compound	case	functional	remark	Bader charge of Si (ground state) [e]	Bader charge of Si (with the core hole, counting its charge) [e]	adsorbate's gain of Bader electrons with the core hole (which overstates the charge transfer)
bare (110)-oriented surface of rutile-structured SnO2	Si atom (in C3H9Si; bonded to 3 C, and to O of the surface) of reacted SiMe3Cl (split into C3H9Si (on O) and Cl (on Sn)), coverage 0.78 × 10¹⁴ cm⁻²	r2SCAN on r2SCAN+rVV10 geometries	other products may be lower	2.88	2.15	0.26